DD-r2SCANH with spin-orbit coupling gives IrCu<sub>3</sub>H<sub>6</sub> (R-3m) a calculated band gap of 2.01 eV. r2SCAN gives Li<sub>3</sub>PrBi<sub>2</sub> (P-3m1) a formation energy of -0.85 eV/atom. r2SCAN gives monoclinic Ba2CuTeO6 (C2/m) a magnetic moment of 0.00 μB/atom. PBE predicts that Fe<sub>2</sub>NiP (I-4) has a largest atomic moment of 2.23 μB, a magnetisation of 1.00 T, a size of the spin polarisation at Fermi level of 31 % and a lead of parallel spins over the best other order of 42 meV per magnetic atom. HSEsol predicts that Ba<sub>2</sub>ZnSe<sub>3</sub> (Pnma) has a formation energy of -1.84 eV/atom. Experimentally, Sr(OH)2·H2O (Pmc21) has a formation enthalpy of -302.3 kcal/mol for Sr(OH)2(H2O) (298 K). r2SCAN+rVV10 predicts that Sr(OH)<sub>2</sub>·H<sub>2</sub>O (Pmc2<sub>1</sub>) has a formation energy of -1.61 eV/atom. PBE predicts that BeCN2 (I-42d) has a density of 2.10 g/cm³, an energy above competing phases of 19 meV/atom and a cohesive energy of 5.96 eV/atom. r2SCAN predicts that BaSr2As2 (I-42d) has a formation energy of -1.32 eV/atom. r2SCAN+rVV10 predicts that CsFe<sub>2</sub>As<sub>2</sub> (I4/mmm) has a volume of 23.7 Å³/atom. Experiment gives Tm2S3 (Ho2S3 type, P21/m) a density of 6.27 g/cm³. r2SCAN gives Tm<sub>2</sub>S<sub>3</sub> (P-1) a density of 5.94 g/cm³. HSE06 gives CaCO<sub>3</sub> (R32) a calculated band gap of 7.04 eV. PBE gives VRu<sub>2</sub>Ir<sub>5</sub> (Cmmm) a formation energy of -0.18 eV/atom. PBE predicts that MgMn3C (Pm-3m) has a density of 5.53 g/cm³, an energy above competing phases of 100 meV/atom, a cohesive energy of 4.18 eV/atom and a states at Fermi level of 0.49 per eV per atom. PBE predicts that LaPd<sub>2</sub>Cu (Cmcm) has a magnetic moment of 0.00 μB/atom. PBE predicts that Hf<sub>3</sub>Ir<sub>5</sub>B<sub>2</sub> (P4/mbm) has a formation energy of -0.81 eV/atom. r2SCAN predicts that CaRe2O6 (C2/m) (no spin) has a formation energy of -2.10 eV/atom. r2SCAN predicts that Ti<sub>5</sub>MoSi<sub>4</sub> (P4/m) has a volume of 14.9 Å³/atom. HSEsol gives TlMgBr<sub>3</sub> (Pnma) a formation energy of -1.33 eV/atom. r2SCAN predicts that AlCr<sub>3</sub>S<sub>6</sub> (Pna2<sub>1</sub>) has a density of 3.47 g/cm³, an energy above competing phases of 87 meV/atom and a cohesive energy of 4.20 eV/atom. r2SCAN+rVV10 gives Ta<sub>2</sub>CBr<sub>2</sub> (R-3m) a density of 9.54 g/cm³, an energy above competing phases of 78 meV/atom, a cohesive energy of 6.29 eV/atom and a states at Fermi level of 0.20 per eV per atom. r2SCAN gives Ba<sub>2</sub>AlOsO<sub>6</sub> (Fm-3m) a formation energy of -2.56 eV/atom. r2SCAN+rVV10 predicts that Rb<sub>2</sub>BrCl (R-3m) has a volume of 37.5 Å³/atom. HSE06 predicts that Mg3VO4 (Cmmm) has a largest atomic moment of 2.20 μB, a magnetisation of 0.00 T and a lead of parallel spins over the best other order of -145 meV per magnetic atom. r2SCAN gives Cs2Cr3NpO12 (R3) (remark: the magnetic order is undecided) a largest atomic moment of 2.63 μB, a magnetisation of 0.12 T and a lead of parallel spins over the best other order of 0.0 meV per magnetic atom.